Computed values

Calculations on the (01-1) surface of Ca3Ag4I10 (P-1) with DFT-r2SCAN (remark: perhaps lowered by a distortion) yield a surface energy γ of 0.15 J m⁻². With DFT-r2SCAN, we obtain for Rh₃Ti₂Zr₃ (P6₃/mcm) (remark: the magnetic order is undecided) a net magnetic moment μ of 0.14 μB/atom. With DFT-r2SCAN, we obtain for C₄MoScTaTi (P-6m2) a formation energy of -0.71 eV atom⁻¹. With DFT-HSE06, we obtain for Pb2Hf7O16 (R-3) a calculated band gap of 4.50 eV. With DFT-r2SCAN, we obtain for the (0001) face of Ga₃Lu (P6₃/mmc) a surface energy γ of 1.14 J m⁻². With DFT-r2SCAN, we obtain for NaGaTe2 (Pna21) an incompressibility of 20 GPa. Calculations on TiNbN2 (P4/mmm) with DFT-r2SCAN yield a modulus of rigidity of 173 GPa and a Young's modulus of elasticity of 437 GPa. With DFT-r2SCAN, we obtain for the (01-11) surface of In2WO4 (P-3m1) an ionization potential (IP) of 5.53 eV. With r²SCAN+U, we obtain for LuBiTi2O7 (Ima2) a net magnetic moment μ of 0.00 μB/atom. Calculations on MgCu6Ga6 (Immm) with DFT-r2SCAN yield an atomic volume of 14.1 Å^3/atom. With DFT-r2SCAN, we obtain for B₂LaRhRu₂ (Cccm) an atomic volume of 13.5 Å^3/atom. With r²SCAN+rVV10, we obtain for Ge₂Te₃Tl₂ (C2/c) a net magnetic moment μ of 0.00 μB/atom. With Meep, on r²SCAN+rVV10 with the gap of HSE06, we obtain for BiO₆PtSb (P312) a wire-grid polarisation extinction ratio for 193 nm light of 37.2 dB and a wire-grid transmission for the passed polarisation at 193 nm of 21 %. Calculations on Cs₂Se₄Zn₃ (Ibam) (temperature: 900, bands: hse06, carriers: electrons, doping: 19) with strained cells' levels (r²SCAN, without spin-orbit coupling) yield a CBM deformation potential E_def of 3.6 eV. With DFT-r2SCAN, we obtain for O₃Si₂ (P-62c) an atomic volume of 15.4 Å^3/atom. Calculations on Be₅CdSe₆ (R3) with PBEsol, with the gap widened to HSE06's yield an optical dielectric constant ε∞ with the gap opened to match HSE06 of 5.6 and a static dielectric constant with the band gap corrected to the HSE06 value of 7.8.